With DFT-r2SCAN, we obtain for ScPd2Ge in No. 225 a density of 8.58 g/cm³, an energy above competing phases of 92 meV/atom, a cohesive energy of 4.81 eV/atom and a states at Fermi level of 0.43 per eV per atom.

Calculations on BaYNiO4 in No. 19 with r2SCAN+U yield a density of 6.18 g/cm³ and an energy above competing phases of 94 meV/atom.

With DFT-r2SCAN, we obtain for TaFeAl2 in No. 25 a density of 8.43 g/cm³, an energy above competing phases of 72 meV/atom, a cohesive energy of 5.22 eV/atom and a states at Fermi level of 0.20 per eV per atom.

Calculations on CSb3 in No. 12 with r2SCAN+rVV10 yield a density of 5.95 g/cm³, an energy above competing phases of 666 meV/atom, a cohesive energy of 3.36 eV/atom and a states at Fermi level of 0.33 per eV per atom.

Calculations on Nb2WMn in Fm-3m with revTPSS yield a density of 11.45 g/cm³ and a states at Fermi level of 0.71 per eV per atom.

Calculations on LaMn3AlN4 in No. 81 with DFT-r2SCAN yield a density of 5.92 g/cm³, an energy above competing phases of 68 meV/atom and a cohesive energy of 5.01 eV/atom.

With DFT-r2SCAN, we obtain for Mo2MnRu3Al2 in No. 224 a density of 8.92 g/cm³, an energy above competing phases of 135 meV/atom, a cohesive energy of 5.38 eV/atom and a states at Fermi level of 0.51 per eV per atom.

With r2SCAN+rVV10, we obtain for Y2GeTe4 in No. 123 a density of 5.54 g/cm³, an energy above competing phases of 179 meV/atom, a cohesive energy of 4.30 eV/atom and a states at Fermi level of 0.21 per eV per atom.